Computed values

We ran r²SCAN on Mo$_2$Nb [P-3m1] (+1.2% equibiaxial strain in (0001)) (remark: without LO-TO splitting) and found that its highest-frequency Γ mode without LO–TO splitting is 230 1/cm. We ran LDA on Zn4GeSiO8 [I-4] (+2.4% shear strain between [001] and [100]) and found that its computed direct gap E$_g$,dir is 2.582 eV.